Calculated properties

## CH3C(O)NC on the (10-15) surface of ruthenium
rev-vdW-DF2 results
minimum adsorbate–surface C–Ru distance: 2.06 Å
minimum adsorbate–surface N–Ru distance: 2.29 Å
minimum adsorbate–surface O–Ru distance: 2.10 Å
longest C-N bond length in the adsorbate: 1.40 Å
length of the C–C bond in the adsorbed state: 1.49 Å
C–H bond distance in the adsorbate: 1.10 Å